Calculations on a free-standing (0001) film of 6 cation layers cut from wurtzite (P63mc) GaN (2×2 cell, with 2 × (Cl⁻ added on the positive face and H⁺ added on the negative face) per 35 Å² cell) with r²SCAN+rVV10 (remark: not checked against measurements; includes the effect of the field from its faces' net charge) yield an excess stress per face along the cell's 6.37 Å edge (positive if tensile) of -2.26 N/m, an excess stress per face perpendicular to the cell's 6.37 Å edge (positive if tensile) of -2.21 N/m and a magnitude of the shear excess stress per face along the cell's 6.37 Å edge of 0.00 N/m.